{"formula": "monoclinic zirconium(IV) oxide", "sg": "P21/c", "case": "oxygen self-interstitial, charge -2, C1 symmetry, atom: the defect's O, with 3 Zr and 4 O as neighbours", "xc": "RPBE at r2SCAN's lattice", "ωE (stiffest axis, all other atoms clamped, 72-site cell, 1 k-point) [1/cm]": 536}
{"formula": "HfZrO4", "sg": "Pc", "case": "S on O's site, polar orthorhombic phase, Hf and Zr in alternate (001) planes, charge -1, at a 3-fold site of O, C1 symmetry, atom: the defect's S, with 2 Zr, 2 Hf and 5 O as neighbours", "xc": "RPBE at r2SCAN's lattice", "Einstein wavenumber ν̃_E in the stiffest direction with the remaining atoms held fixed [1/cm]": 482}
{"formula": "4H-carborundum", "sg": "P63mc", "case": "fluorine–scandium defect pair (F_i–Sc_Si), 4H polytype, charge -2, Cs symmetry, atom: the defect's F, with 3 Si, 1 Sc and 4 C as neighbours", "xc": "r2SCAN", "Einstein wavenumber ν̃_E in the stiffest direction with the remaining atoms held fixed [1/cm]": 491, "ν̃_E (intermediate-stiffness axis, all other atoms fixed) [1/cm]": 488, "Einstein-oscillator wavenumber ν̃_E for one atom vibrating along its axis of smallest force constant in an otherwise rigid lattice [1/cm]": 393}